ScAlN2 [R-3m], +0.8% biaxial strain in the (0001) plane by PBEsol -> hole conductivity effective mass (directional harmonic mean) 0.475 m0, total energy per atom referenced to zero strain 2.040 meV/atom, average in-plane stress (tensile positive) 4.392 GPa
In2AlP2As [I-4m2] by LAK -> hole conductivity effective mass (directional harmonic mean) 0.257 m0